Calculated properties

According to r2SCAN, a neutral Pd-on-Co antisite in CoPdGe4 (space group R-3m) (24-atom cell, from the pure elements) has a formation energy E_f of 0.01 eV.
According to optB86b-vdW, a slab cut parallel to the (001) plane of Cu2NiTi (~10 Å thick ({001} of the parent tetragonal lattice), outermost Cu replaced by Ag) has an average DOS within approximately ±0.2 eV of the Fermi level of 0.632 states/eV per atom.